LaOsGe<sub>3</sub> (#107)
functional: r²SCAN, from the optical spectrum
plasma energy of the free electrons: 3.74 eV

Ti<sub>4</sub>AgIn (#65), element: Ti
functional: a learned potential, harmonic, on a structure that the potential relaxed and DFT didn't
lowest optical phonon at Γ (negative if imaginary) by a learned potential: 108 cm⁻¹
highest phonon at Γ without the LO shift by a learned potential: 298 cm⁻¹
lowest phonon among the waves that double the cell (negative if imaginary) by a learned potential: 68 cm⁻¹
most imaginary phonon (negative, or 0 if there is none) by a learned potential: 0 cm⁻¹
top of the phonon spectrum by a learned potential: 298 cm⁻¹
mean phonon frequency by a learned potential: 179 cm⁻¹

BaSi (#63)
functional: r²SCAN, with independent particles
film's extinction coefficient k at 365 nm: 2.42
film's refractive index n at 365 nm: 2.85

Sr<sub>4</sub>Nb<sub>3</sub>O<sub>10</sub> (#61)
functional: r2SCAN
magnetic moment: 0.00 μB per atom

Co3Zn5 (P4/mmm)
functional: r2SCAN
volume: 12.5 Å³ per atom

AgCuZnGeTe<sub>4</sub> (#82)
functional: Boltzmann equation in r²SCAN
remark: without scattering by electrons
ratio of the best direction's lattice thermal conductivity to the worst's at 300 K by the Boltzmann equation in r2SCAN: 1.24
lattice thermal conductivity in its worst direction at 300 K by the Boltzmann equation in r2SCAN: 2.84 W/(m K)
mean lattice thermal conductivity at 300 K by the Boltzmann equation in r2SCAN: 3.29 W/(m K)

Pa<sub>3</sub>Au<sub>4</sub>Zn<sub>2</sub> (100) (#12)
functional: r²SCAN+rVV10
surface energy: 1.74 J/m²

infinite-layer CaCuO<sub>2</sub>
functional: r²SCAN with the gap of HSE06, with independent particles
film's extinction coefficient k at 248 nm: 0.69
film's refractive index n at 248 nm: 1.79

BaSe2S (P-421m)
functional: phonons at Γ and the response to a field (r²SCAN)
static permittivity, as AMSET was given it: 12.8
polar phonon's effective energy: 16 meV

Sr3Bi2Te2S4 (R-3m)
functional: r²SCAN+rVV10
bulk modulus: 38 GPa

CdZn4Se5 (I-4)
functional: HSEsol
volume: 23.3 Å³ per atom

Ti<sub>3</sub>WMo<sub>2</sub>B<sub>4</sub> (#38)
functional: r2SCAN
resistivity at 300 K of a square wire 8 nm wide in r2SCAN: 22.4 μΩ cm